Relaxed structures from a DFT study of S on C's site at the Si core of the 90° Shockley partial in SiC (F-43m)

They can include metastable forms and reference structures, such as a clean host or a free molecule. Learned potentials proposed many of the starting structures, and made any amorphous part.

The defect in the dipole's cell (C287SSi288), relaxed in r2SCAN:
576
Lattice="15.0888 -15.1411 0.0158 16.9147 15.1411 -0.0209 0 0 12.3218" pbc="T T T"
Si 17.451 -12.284 0.012
C 12.053 -10.417 0.011
Si 13.834 -9.779 0.01
C 8.442 -7.887 0.018
C 13.821 -7.885 0.008
Si 15.604 -7.252 0.006
C 15.642 -5.364 0.006
C 20.926 -5.379 0.005
Si 22.697 -4.782 0.021
Si 6.606 -4.693 0.014
Si 12.092 -4.725 0.004
Si 17.427 -4.731 0.003
C 22.752 -2.899 0.023
C 27.845 -2.916 0.007
C 6.539 -2.795 0.008
C 12.204 -2.843 0.001
C 17.535 -2.842 0
Si 2.876 -2.195 0.012
Si 14.027 -2.205 0.005
C 2.613 -0.307 0.033
C 14.298 -0.309 0.002
Si 0.808 0.322 0.005
Si 6.034 0.366 0.014
C 16.296 2.217 -0.004
C 27.267 2.157 0.005
Si 18.096 2.847 -0.006
Si 29.042 2.829 -0.006
Si 13.092 2.983 -0.003
C 18.162 4.74 0
C 23.55 4.682 0.029
C 12.885 4.798 0.003
Si 25.352 5.33 0.005
Si 14.664 5.406 0.001
Si 19.958 5.36 0.004
C 9.34 7.242 -0.005
C 14.646 7.272 0.004
C 19.971 7.258 0.002
Si 11.106 7.855 0.018
Si 16.413 7.9 -0.001
Si 21.761 7.891 0.008
C 11.082 9.715 0.046
C 16.367 9.782 -0.005
C 21.734 9.794 -0.003
Si 12.828 10.358 0.004
Si 18.132 10.414 -0.007
C 18.032 12.302 -0.015
Si 14.471 12.909 -0.018
Si 23.545 2.757 0.065
Si 24.522 -2.321 0.17
Si 10.8 -0.017 0.153
C 25.056 -0.499 0.606
Si 8.792 0.48 1.192
C 26.59 -0.493 1.316
C 13.05 -12.936 1.547
C 14.736 -10.407 1.549
C 20.027 -10.364 1.531
Si 16.502 -9.769 1.548
C 11.129 -7.893 1.548
C 16.489 -7.884 1.545
C 21.774 -7.88 1.537
Si 23.542 -7.287 1.548
Si 18.257 -7.247 1.543
C 18.29 -5.367 1.542
C 7.541 -5.313 1.549
Si 9.356 -4.688 1.523
Si 14.766 -4.729 1.545
Si 20.062 -4.749 1.544
C 20.148 -2.867 1.538
C 9.393 -2.779 1.477
C 14.878 -2.837 1.548
Si 11.316 -2.189 1.522
Si 16.692 -2.202 1.541
C 22.173 -0.38 1.489
C 16.94 -0.314 1.525
Si 18.763 0.314 1.496
Si 30.172 0.312 1.511
C 3.253 2.229 1.534
C 18.969 2.203 1.529
C 8.415 2.308 1.479
Si 20.8 2.807 1.533
Si 4.969 2.908 1.518
Si 15.472 2.861 1.549
C 15.51 4.749 1.543
C 20.85 4.711 1.543
C 26.244 4.664 1.54
C 10.217 4.807 1.543
Si 6.688 5.407 1.51
Si 17.291 5.378 1.542
C 17.297 7.267 1.54
Si 13.753 7.88 1.548
Si 19.078 7.896 1.54
C 13.714 9.753 1.548
C 19.043 9.791 1.536
Si 15.465 10.399 1.536
Si 20.824 10.433 1.536
C 15.371 12.282 1.524
Si 17.11 12.932 1.524
C 16.885 14.822 1.519
Si 14.81 -12.295 1.551
Si 11.13 -9.806 1.552
Si 12.927 -7.257 1.551
Si 7.542 -7.238 1.559
C 12.964 -5.36 1.552
C 23.541 -5.443 1.557
Si 25.291 -4.835 1.624
C 3.826 -2.811 1.556
Si 21.922 -2.269 1.552
Si 26.965 -2.328 1.554
Si 5.615 -2.146 1.567
C 5.333 -0.255 1.614
C 11.799 -0.326 1.639
Si 3.475 0.343 1.565
Si 13.518 0.323 1.565
C 13.685 2.228 1.557
Si 26.268 2.727 1.552
Si 22.656 5.328 1.568
Si 12 5.39 1.554
C 11.99 7.245 1.555
C 22.666 7.248 1.55
C 25.263 -2.994 1.714
C 24.385 2.107 1.656
Si 10.086 3.002 1.726
Si 23.92 0.234 1.868
C 9.091 -0.296 2.903
Si 8.591 -2.135 3.033
C 29.277 -0.336 3.011
Si 21.341 0.271 3.017
Si 27.401 0.265 2.963
Si 7.543 2.949 3.037
C 7.575 4.804 3.045
C 15.711 -12.927 3.089
Si 17.457 -12.285 3.093
C 12.05 -10.425 3.09
C 17.392 -10.402 3.087
Si 13.832 -9.783 3.088
Si 19.143 -9.756 3.082
C 8.442 -7.889 3.098
C 13.823 -7.891 3.087
C 19.129 -7.886 3.082
Si 15.604 -7.255 3.085
Si 20.89 -7.269 3.079
Si 10.238 -7.238 3.087
C 15.643 -5.366 3.084
C 20.902 -5.414 3.083
C 10.258 -5.32 3.078
Si 22.666 -4.841 3.09
Si 12.077 -4.718 3.093
Si 17.427 -4.732 3.082
Si 6.651 -4.645 3.094
C 22.675 -3.017 3.088
C 27.848 -2.902 3.102
C 12.159 -2.824 3.102
C 17.534 -2.846 3.079
C 6.639 -2.676 3.095
Si 2.868 -2.198 3.089
Si 14.02 -2.194 3.088
Si 19.322 -2.221 3.076
C 2.621 -0.306 3.088
C 14.312 -0.311 3.113
C 19.548 -0.332 3.055
Si 0.819 0.323 3.071
Si 10.869 0.33 3.092
Si 16.112 0.318 3.087
C 11.023 2.234 3.088
C 16.302 2.213 3.085
C 21.662 2.158 3.096
C 27.242 2.163 3.065
C 5.802 2.35 3.074
Si 18.101 2.845 3.076
Si 29.031 2.819 3.061
Si 12.804 2.862 3.084
C 12.853 4.74 3.083
C 18.166 4.739 3.079
C 23.547 4.68 3.129
Si 25.352 5.326 3.087
Si 9.33 5.42 3.091
Si 14.631 5.371 3.083
Si 19.963 5.36 3.083
C 14.632 7.249 3.084
C 9.337 7.262 3.083
C 19.979 7.266 3.08
Si 11.11 7.853 3.103
Si 16.402 7.887 3.08
Si 21.773 7.904 3.086
C 11.091 9.702 3.128
C 16.361 9.773 3.076
C 21.761 9.827 3.077
Si 12.828 10.361 3.094
Si 18.126 10.409 3.074
C 18.026 12.297 3.065
Si 14.465 12.918 3.056
Si 6.007 0.498 3.217
Si 23.534 2.758 3.185
Si 24.356 -2.346 3.266
C 23.845 -0.513 3.731
Si 8.102 0.498 4.254
C 22.306 -0.5 4.403
C 26.733 -0.38 4.548
C 13.036 -12.94 4.623
Si 14.804 -12.301 4.628
C 14.732 -10.412 4.629
C 20.024 -10.361 4.631
Si 11.149 -9.783 4.632
Si 16.499 -9.773 4.627
C 11.14 -7.88 4.627
C 16.486 -7.887 4.626
C 21.774 -7.876 4.62
Si 12.934 -7.252 4.627
Si 18.253 -7.251 4.622
Si 23.541 -7.274 4.639
Si 7.545 -7.235 4.638
C 12.972 -5.36 4.626
C 18.285 -5.374 4.623
C 23.542 -5.424 4.643
C 7.549 -5.305 4.635
Si 20.056 -4.762 4.621
Si 9.365 -4.671 4.625
Si 14.772 -4.731 4.625
C 20.135 -2.89 4.619
C 3.805 -2.832 4.625
C 14.884 -2.842 4.623
C 9.4 -2.743 4.628
Si 21.904 -2.325 4.61
Si 26.959 -2.27 4.632
Si 5.574 -2.151 4.63
Si 16.695 -2.203 4.619
C 16.945 -0.317 4.622
Si 3.414 0.334 4.647
Si 13.44 0.336 4.64
Si 18.746 0.317 4.604
Si 30.151 0.309 4.571
C 3.245 2.229 4.624
C 13.643 2.222 4.619
C 18.957 2.207 4.618
C 8.434 2.318 4.55
Si 15.433 2.848 4.618
Si 20.781 2.821 4.621
Si 26.339 2.807 4.638
Si 4.963 2.911 4.625
Si 10.19 2.902 4.622
C 15.497 4.737 4.62
C 20.843 4.722 4.627
C 26.279 4.709 4.623
C 10.215 4.769 4.61
Si 22.65 5.341 4.649
Si 6.689 5.407 4.597
Si 11.987 5.374 4.628
Si 17.281 5.368 4.618
C 11.988 7.237 4.637
C 17.291 7.258 4.619
C 22.665 7.258 4.631
Si 13.75 7.871 4.626
Si 19.073 7.888 4.62
C 13.716 9.743 4.627
C 19.037 9.781 4.614
Si 15.464 10.398 4.615
Si 20.816 10.42 4.615
C 15.369 12.287 4.602
Si 17.11 12.932 4.602
C 16.887 14.824 4.584
Si 25.3 -4.823 4.683
C 25.277 -2.973 4.739
Si 11.293 -2.166 4.653
C 5.16 -0.284 4.683
C 11.574 -0.273 4.695
C 24.558 2.141 4.741
Si 24.988 0.26 4.953
C 7.822 -0.285 5.966
Si 21.515 0.261 6.048
Si 8.322 -2.144 6.099
C 19.639 -0.337 6.101
C 29.36 -0.34 6.126
Si 16.097 0.323 6.15
Si 27.566 0.264 6.081
C 21.695 2.159 6.137
C 5.866 2.257 6.144
Si 7.577 2.934 6.101
C 7.575 4.792 6.126
Si 9.339 5.395 6.144
C 18.029 12.299 6.146
Si 14.47 12.909 6.143
C 15.703 -12.928 6.171
Si 17.448 -12.284 6.172
C 12.054 -10.418 6.172
C 17.39 -10.397 6.168
Si 13.835 -9.78 6.171
Si 19.139 -9.739 6.162
C 8.443 -7.883 6.179
C 13.823 -7.887 6.169
C 19.133 -7.867 6.163
Si 15.605 -7.253 6.167
Si 10.242 -7.244 6.167
Si 20.9 -7.248 6.16
C 15.645 -5.364 6.166
C 20.925 -5.377 6.165
C 10.272 -5.332 6.155
Si 22.696 -4.779 6.181
Si 6.602 -4.698 6.173
Si 12.092 -4.719 6.163
Si 17.429 -4.732 6.163
C 22.752 -2.897 6.183
C 27.845 -2.916 6.168
C 6.524 -2.804 6.169
C 12.196 -2.828 6.162
C 17.538 -2.843 6.16
Si 2.873 -2.197 6.173
Si 14.032 -2.201 6.163
Si 19.335 -2.218 6.151
C 2.612 -0.309 6.193
C 14.295 -0.313 6.162
Si 0.807 0.321 6.165
Si 6.046 0.358 6.179
C 16.284 2.213 6.157
C 27.267 2.157 6.166
C 11.078 2.338 6.15
Si 18.086 2.844 6.154
Si 23.546 2.758 6.226
Si 29.042 2.829 6.155
Si 12.833 2.897 6.158
C 18.157 4.736 6.16
C 23.551 4.683 6.19
C 12.869 4.764 6.164
Si 25.353 5.331 6.166
Si 14.635 5.379 6.162
Si 19.955 5.357 6.165
C 9.337 7.247 6.155
C 14.637 7.256 6.165
C 19.968 7.255 6.163
Si 11.104 7.856 6.178
Si 16.404 7.89 6.16
Si 21.759 7.888 6.168
C 11.081 9.716 6.207
C 16.363 9.776 6.156
C 21.731 9.79 6.158
Si 12.828 10.358 6.165
Si 18.128 10.41 6.154
Si 24.522 -2.321 6.33
Si 10.914 0.485 6.299
C 25.057 -0.499 6.766
Si 8.814 0.498 7.329
C 26.59 -0.493 7.477
C 9.409 -2.736 7.614
C 22.173 -0.38 7.65
C 8.443 2.319 7.622
C 13.05 -12.937 7.708
Si 14.81 -12.296 7.712
C 14.736 -10.408 7.71
C 20.025 -10.365 7.69
Si 11.131 -9.805 7.713
Si 16.501 -9.769 7.709
C 11.131 -7.891 7.709
C 16.489 -7.884 7.707
C 21.772 -7.877 7.696
Si 12.929 -7.257 7.71
Si 23.54 -7.282 7.704
Si 7.547 -7.232 7.721
Si 18.257 -7.246 7.704
C 12.968 -5.359 7.708
C 18.29 -5.367 7.704
C 23.54 -5.439 7.717
C 7.55 -5.299 7.71
Si 9.369 -4.666 7.675
Si 14.77 -4.73 7.706
Si 20.063 -4.749 7.706
C 20.149 -2.866 7.7
C 3.823 -2.813 7.717
C 14.881 -2.838 7.707
Si 21.922 -2.268 7.713
Si 26.965 -2.327 7.715
Si 11.34 -2.161 7.687
Si 16.695 -2.203 7.7
Si 5.609 -2.148 7.73
C 11.761 -0.303 7.748
C 16.943 -0.316 7.683
Si 3.474 0.342 7.724
Si 13.507 0.323 7.722
Si 18.766 0.313 7.656
Si 30.171 0.312 7.672
C 3.251 2.229 7.693
C 13.653 2.22 7.701
C 18.97 2.202 7.686
Si 26.269 2.728 7.713
Si 20.801 2.807 7.693
Si 4.967 2.906 7.672
Si 10.194 2.949 7.653
Si 15.436 2.852 7.697
C 15.5 4.739 7.701
C 20.851 4.712 7.703
C 26.244 4.665 7.701
C 10.219 4.799 7.693
Si 22.658 5.33 7.728
Si 6.686 5.41 7.662
Si 11.993 5.386 7.698
Si 17.282 5.371 7.701
C 11.989 7.246 7.715
C 17.293 7.262 7.701
C 22.669 7.253 7.711
Si 13.751 7.877 7.706
Si 19.075 7.893 7.701
C 13.714 9.751 7.708
C 19.041 9.789 7.697
Si 15.464 10.397 7.697
Si 20.822 10.43 7.697
C 15.37 12.281 7.685
Si 17.109 12.931 7.685
C 16.885 14.821 7.68
Si 25.29 -4.834 7.784
C 5.33 -0.258 7.773
C 24.386 2.108 7.817
C 25.263 -2.993 7.875
Si 23.921 0.234 8.03
C 9.094 -0.279 9.061
Si 27.401 0.266 9.124
Si 7.542 2.954 9.15
C 17.392 -10.401 9.248
Si 13.832 -9.783 9.249
Si 19.143 -9.756 9.241
C 13.823 -7.89 9.248
C 19.129 -7.885 9.243
Si 15.604 -7.254 9.247
Si 20.89 -7.269 9.239
Si 10.239 -7.234 9.247
C 15.643 -5.365 9.246
C 20.902 -5.413 9.245
C 10.259 -5.311 9.233
Si 12.081 -4.715 9.246
Si 17.428 -4.732 9.244
C 22.675 -3.017 9.25
C 17.535 -2.846 9.241
Si 14.027 -2.195 9.25
Si 19.323 -2.22 9.238
Si 8.598 -2.119 9.187
C 2.619 -0.306 9.248
C 19.548 -0.332 9.216
C 29.277 -0.336 9.172
Si 0.819 0.323 9.231
Si 10.874 0.329 9.245
Si 16.114 0.318 9.243
Si 21.341 0.272 9.179
C 11.021 2.236 9.184
C 16.304 2.213 9.228
C 27.243 2.163 9.226
C 5.803 2.35 9.224
Si 18.102 2.845 9.229
Si 29.031 2.819 9.222
Si 12.804 2.863 9.227
C 12.852 4.74 9.24
C 18.167 4.739 9.237
C 7.572 4.808 9.196
Si 25.353 5.328 9.248
Si 9.327 5.426 9.209
Si 14.631 5.371 9.238
Si 19.964 5.361 9.242
C 14.632 7.249 9.244
C 9.336 7.266 9.237
C 19.98 7.267 9.24
Si 16.402 7.887 9.241
Si 21.774 7.906 9.247
C 16.361 9.773 9.237
C 21.763 9.829 9.237
Si 18.127 10.409 9.235
C 18.026 12.297 9.226
Si 14.465 12.918 9.217
C 15.711 -12.927 9.25
Si 17.457 -12.285 9.253
C 12.05 -10.424 9.251
C 8.443 -7.885 9.259
Si 22.666 -4.841 9.252
Si 6.654 -4.64 9.257
C 27.848 -2.902 9.262
C 12.167 -2.819 9.252
C 6.644 -2.671 9.254
Si 2.868 -2.198 9.251
C 14.315 -0.312 9.267
C 21.663 2.159 9.256
Si 23.535 2.759 9.346
C 23.548 4.682 9.29
Si 11.109 7.855 9.258
C 11.091 9.703 9.289
Si 12.828 10.362 9.254
Si 24.356 -2.345 9.428
Si 6.002 0.497 9.373
C 23.845 -0.513 9.892
Si 8.092 0.502 10.405
Si 10.075 2.984 10.539
C 22.306 -0.5 10.564
C 26.733 -0.38 10.709
Si 30.151 0.31 10.732
C 8.398 2.329 10.693
C 16.887 14.825 10.745
C 13.036 -12.939 10.784
Si 14.805 -12.3 10.789
C 14.733 -10.411 10.79
C 20.026 -10.361 10.79
Si 11.148 -9.782 10.792
Si 16.499 -9.772 10.788
C 11.139 -7.878 10.786
C 16.486 -7.887 10.787
C 21.776 -7.877 10.781
Si 12.933 -7.252 10.786
Si 18.254 -7.251 10.784
Si 23.542 -7.277 10.797
Si 7.544 -7.234 10.801
C 12.97 -5.36 10.782
C 18.285 -5.373 10.785
C 23.543 -5.426 10.805
C 7.547 -5.306 10.796
Si 20.056 -4.763 10.783
Si 25.3 -4.823 10.844
Si 9.361 -4.675 10.784
Si 14.769 -4.729 10.788
C 20.134 -2.89 10.781
C 3.81 -2.829 10.786
C 9.4 -2.752 10.775
C 14.884 -2.839 10.785
Si 21.904 -2.325 10.772
Si 26.959 -2.27 10.792
Si 11.291 -2.185 10.815
Si 16.695 -2.201 10.78
Si 5.581 -2.147 10.794
C 5.156 -0.281 10.84
C 11.621 -0.291 10.818
C 16.945 -0.315 10.782
Si 3.412 0.335 10.806
Si 13.459 0.336 10.797
Si 18.745 0.318 10.764
C 3.247 2.23 10.783
C 13.676 2.228 10.76
C 18.957 2.209 10.775
Si 20.781 2.823 10.781
Si 26.339 2.807 10.798
Si 4.965 2.913 10.78
Si 15.47 2.856 10.765
C 15.508 4.746 10.778
C 20.844 4.723 10.787
C 26.279 4.709 10.783
C 10.21 4.792 10.756
Si 22.65 5.342 10.81
Si 6.69 5.407 10.751
Si 11.995 5.381 10.773
Si 17.291 5.375 10.777
C 11.989 7.239 10.796
C 17.296 7.263 10.78
C 22.665 7.259 10.792
Si 13.753 7.875 10.784
Si 19.077 7.892 10.781
C 13.717 9.745 10.787
C 19.04 9.784 10.775
Si 15.465 10.4 10.776
Si 20.819 10.424 10.776
C 15.369 12.288 10.763
Si 17.111 12.933 10.763
C 25.278 -2.974 10.9
C 24.558 2.141 10.902
Si 24.988 0.26 11.114
C 7.808 -0.259 12.127
Si 21.514 0.262 12.209
Si 27.566 0.264 12.242
C 15.705 -12.927 12.332
C 17.392 -10.397 12.33
Si 19.142 -9.739 12.324
C 19.135 -7.867 12.324
Si 10.239 -7.245 12.328
Si 20.901 -7.25 12.322
C 10.268 -5.336 12.317
Si 19.333 -2.217 12.313
Si 8.357 -2.13 12.266
C 19.637 -0.336 12.263
C 29.36 -0.339 12.287
Si 16.101 0.326 12.311
S 11.083 2.233 12.301
C 21.693 2.159 12.298
C 5.861 2.262 12.306
Si 7.567 2.941 12.266
C 7.575 4.792 12.289
Si 9.331 5.395 12.306
